Computed values

HSE06 gives oxygen vacancy in amorphous Ga–Zn–O (Ga:Zn = 2:1) (model 6 (168 atoms/cell), Fermi level at EC, reservoir ½O2) (remark: a learned potential made the glass; not checked against measurements) an E_f + Em (lowest formation energy, long-range migration barrier), q = +2 of 5.14 eV.

DD-PBE0 gives interstitial hydrogen in amorphous InGaZnO4 quenched at 3 K/ps (model 1 (168 atoms/cell), Fermi level at EC, reservoir ½H2) (remark: a learned potential made the glass; the activation energy is too high, to judge by measurements; corrected for the glass's own relaxation) an E_f + Em (lowest formation energy, long-range migration barrier), q = +1 of 0.81 eV.

HISS predicts that oxygen vacancy in amorphous In–Zn–O (In:Zn = 1:5) (model 2 (150 atoms/cell), Fermi level at EC, reservoir ½O2) (remark: a learned potential made the glass; not checked against measurements; a lower path may be missing) has an E_f + Em (lowest formation energy, long-range migration barrier), q = +2 of 4.23 eV.

HSE06 predicts that interstitial H in amorphous In-Ga-Zn-O with an In:Ga:Zn atomic ratio of 2:1:1 (model 8 (171 atoms/cell), Fermi level at EC, reservoir ½H2) (remark: a learned potential made the glass; the activation energy is too high, to judge by measurements) has an E_f + Em (lowest formation energy, long-range migration barrier), q = +1 of 0.12 eV.

HSE06 predicts that oxygen vacancy in amorphous indium–gallium–zinc oxide (In:Ga:Zn atomic ratio 1:1:4) (model 3 (156 atoms/cell), Fermi level at EC, reservoir ½O2) (remark: a learned potential made the glass; not checked against measurements; the highest saddle's energy is only estimated) has an E_f + Em (lowest formation energy, long-range migration barrier), q = +2 of 3.88 eV.

HISS predicts that oxygen vacancy in amorphous In–Ga–O (In:Ga = 2:1) (model 6 (180 atoms/cell), Fermi level at EC, reservoir ½O2) (remark: a learned potential made the glass; not checked against measurements; the highest saddle's energy is only estimated; corrected for the glass's own relaxation) has an E_f + Em (lowest formation energy, long-range migration barrier), q = +2 of 4.05 eV.

HSE06 (relaxed in HSE06) gives an O vacancy in amorphous Ga2O3 (mean over samples, Fermi level at the conduction band minimum, against ½O2) (remark: a learned potential made the glass; not checked against measurements) an E_f + Em (lowest formation energy, long-range migration barrier), q = +2 of 5.28 eV.

HSE06 (relaxed in HSE06) gives interstitial H in amorphous In-Ga-Zn-O with an In:Ga:Zn atomic ratio of 4:2:3 (model 6 (168 atoms/cell), Fermi level at EC, reservoir ½H2) (remark: a learned potential made the glass; the activation energy is too high, to judge by measurements) an E_f + Em (lowest formation energy, long-range migration barrier), q = +1 of 0.13 eV.

r2SCAN predicts that interstitial H in amorphous In-Ga-Zn-O with an In:Ga:Zn atomic ratio of 2:2:1 (model 3 (168 atoms/cell), Fermi level at EC, reservoir ½H2) (remark: a learned potential made the glass; the activation energy is too high, to judge by measurements) has an E_f + Em (lowest formation energy, long-range migration barrier), q = +1 of 0.12 eV.

HSE06 (relaxed in HSE06) predicts that oxygen vacancy in amorphous indium–gallium–zinc oxide (In:Ga:Zn atomic ratio 5:1:3) (model 1 (168 atoms/cell), Fermi level at EC, reservoir ½O2) (remark: a learned potential made the glass; not checked against measurements; a lower path may be missing) has an E_f + Em (lowest formation energy, long-range migration barrier), q = +2 of 2.70 eV.

HISS gives interstitial H in amorphous In-Ga-Zn-O with an In:Ga:Zn atomic ratio of 3:2:1 (model 3 (174 atoms/cell), Fermi level at EC, reservoir ½H2) (remark: a learned potential made the glass; the activation energy is too high, to judge by measurements) an E_f + Em (lowest formation energy, long-range migration barrier), q = +1 of 0.63 eV.

HSE06 predicts that oxygen vacancy in amorphous indium–gallium–zinc oxide (In:Ga:Zn atomic ratio 1:2:1) (model 8 (171 atoms/cell), Fermi level at EC, reservoir ½O2) (remark: a learned potential made the glass; not checked against measurements; the highest saddle's energy is only estimated; corrected for the glass's own relaxation) has an E_f + Em (lowest formation energy, long-range migration barrier), q = +2 of 4.02 eV.

HSE06 (relaxed in HSE06) predicts that interstitial H in amorphous In-Ga-Zn-O with an In:Ga:Zn atomic ratio of 1:3:6 (averaged over samples, EF at the CBM, relative to ½H2) (remark: a learned potential made the glass; the activation energy is too high, to judge by measurements) has an E_f + Em (lowest formation energy, long-range migration barrier), q = +1 of 0.51 eV.

HSE06 gives H at an interstitial site in amorphous In-Zn oxide (In:Zn = 5:1 at. ratio) (model 7 (174 atoms/cell), Fermi level at EC, reservoir ½H2) (remark: a learned potential made the glass; the activation energy is too high, to judge by measurements) an E_f + Em (lowest formation energy, long-range migration barrier), q = +1 of -0.26 eV.

HISS gives oxygen vacancy in amorphous In–Ga–O (In:Ga = 3:1) (model 4 (180 atoms/cell), Fermi level at EC, reservoir ½O2) (remark: a learned potential made the glass; not checked against measurements; the highest saddle's energy is only estimated; corrected for the glass's own relaxation; a lower path may be missing) an E_f + Em (lowest formation energy, long-range migration barrier), q = +2 of 3.24 eV.

DD-PBE0 gives H at an interstitial site in amorphous In-Ga oxide (In:Ga = 1:2 at. ratio) (model 1 (180 atoms/cell), Fermi level at EC, reservoir ½H2) (remark: a learned potential made the glass; the activation energy is too high, to judge by measurements; the highest saddle's energy is only estimated) an E_f + Em (lowest formation energy, long-range migration barrier), q = +1 of 1.08 eV.

HISS gives oxygen vacancy in amorphous In–Zn–O (In:Zn = 1:1) (model 2 (162 atoms/cell), Fermi level at EC, reservoir ½O2) (remark: a learned potential made the glass; not checked against measurements; the highest saddle's energy is only estimated) an E_f + Em (lowest formation energy, long-range migration barrier), q = +2 of 3.80 eV.

r2SCAN predicts that oxygen vacancy in amorphous indium–gallium–zinc oxide (In:Ga:Zn atomic ratio 2:1:2) (model 2 (161 atoms/cell), Fermi level at EC, reservoir ½O2) (remark: a learned potential made the glass; not checked against measurements) has an E_f + Em (lowest formation energy, long-range migration barrier), q = +2 of 2.92 eV.

HISS predicts that H at an interstitial site in amorphous Ga-Zn oxide (Ga:Zn = 1:2 at. ratio) (model 1 (156 atoms/cell), Fermi level at EC, reservoir ½H2) (remark: a learned potential made the glass; the activation energy is too high, to judge by measurements) has an E_f + Em (lowest formation energy, long-range migration barrier), q = +1 of 1.22 eV.

HISS gives oxygen vacancy in amorphous indium–gallium–zinc oxide (In:Ga:Zn atomic ratio 1:3:2) (model 6 (168 atoms/cell), Fermi level at EC, reservoir ½O2) (remark: a learned potential made the glass; not checked against measurements) an E_f + Em (lowest formation energy, long-range migration barrier), q = +2 of 5.53 eV.

DD-PBE0 gives oxygen vacancy in amorphous indium–gallium–zinc oxide (In:Ga:Zn atomic ratio 3:1:1) (model 3 (168 atoms/cell), Fermi level at EC, reservoir ½O2) (remark: a learned potential made the glass; not checked against measurements; the highest saddle's energy is only estimated) an E_f + Em (lowest formation energy, long-range migration barrier), q = +2 of 3.91 eV.

HSE06 gives interstitial H in amorphous Ga-Zn oxide (Ga:Zn = 1:5) (150-atom sample no. 5, Fermi level at the conduction band minimum, against ½H2) (remark: a learned potential made the glass; the activation energy is too high, to judge by measurements) an E_f + Em (lowest formation energy, long-range migration barrier), q = +1 of 0.54 eV.

HSE06 (relaxed in HSE06) predicts that an O vacancy in amorphous In-Ga oxide (In:Ga = 1:5) (180-atom sample no. 8, Fermi level at the conduction band minimum, against ½O2) (remark: a learned potential made the glass; not checked against measurements) has an E_f + Em (lowest formation energy, long-range migration barrier), q = +2 of 4.23 eV.

HSE06 gives interstitial H in amorphous In-Ga-Zn-O with an In:Ga:Zn atomic ratio of 2:3:1 (model 1 (174 atoms/cell), Fermi level at EC, reservoir ½H2) (remark: a learned potential made the glass; the activation energy is too high, to judge by measurements) an E_f + Em (lowest formation energy, long-range migration barrier), q = +1 of 0.55 eV.

HISS predicts that an O vacancy in amorphous In-Ga-Zn oxide (In:Ga:Zn = 3:1:2) (mean over samples, Fermi level at the conduction band minimum, against ½O2) (remark: a learned potential made the glass; not checked against measurements) has an E_f + Em (lowest formation energy, long-range migration barrier), q = +2 of 4.03 eV.

HSE06 (relaxed in HSE06) gives interstitial H in amorphous In-Ga-Zn-O with an In:Ga:Zn atomic ratio of 4:1:1 (averaged over samples, EF at the CBM, relative to ½H2) (remark: a learned potential made the glass; the activation energy is too high, to judge by measurements) an E_f + Em (lowest formation energy, long-range migration barrier), q = +1 of 0.00 eV.

HSE06 (relaxed in HSE06) gives an O vacancy in amorphous In-Ga-Zn oxide (In:Ga:Zn = 10:1:1) (mean over samples, Fermi level at the conduction band minimum, against ½O2) (remark: a learned potential made the glass; not checked against measurements) an E_f + Em (lowest formation energy, long-range migration barrier), q = +2 of 2.51 eV.

HISS predicts that oxygen vacancy in amorphous In–Zn–O (In:Zn = 1:3) (model 5 (153 atoms/cell), Fermi level at EC, reservoir ½O2) (remark: a learned potential made the glass; not checked against measurements) has an E_f + Em (lowest formation energy, long-range migration barrier), q = +2 of 4.53 eV.

r2SCAN predicts that hydrogen interstitial in a-In2O3 (model 6 (180 atoms/cell), Fermi level at EC, reservoir ½H2) (remark: a learned potential made the glass; the activation energy is too high, to judge by measurements) has an E_f + Em (lowest formation energy, long-range migration barrier), q = +1 of -0.39 eV.

HSE06 gives an O vacancy in amorphous Ga-Zn oxide (Ga:Zn = 5:1) (174-atom sample no. 3, Fermi level at the conduction band minimum, against ½O2) (remark: a learned potential made the glass; not checked against measurements; corrected for the glass's own relaxation) an E_f + Em (lowest formation energy, long-range migration barrier), q = +2 of 4.70 eV.